Simulation summary

Zn5Te4Se in P3m1, Li on Zn's site by r²SCAN+rVV10, against HSE06's band edges => defect's donor level, below the conduction-band bottom 1.47 eV
tetragonal CaMg8Hg3Zn4S16 in I-4m2, No. 119 by r²SCANh => calculated band gap 3.0 eV
cinnabar (HgS) in P3221, interstitial F by r²SCAN+rVV10, against HSE06's band edges => defect's donor level, below the conduction-band bottom 1.44 eV, defect's acceptor level, above the valence-band top 0.77 eV, defect's deepest level, from the nearer band edge 0.77 eV
rhombohedral Hf2AsTe2 in R-3m, No. 166 by r²SCAN+D4 => shear modulus 25 GPa, Young's modulus 62 GPa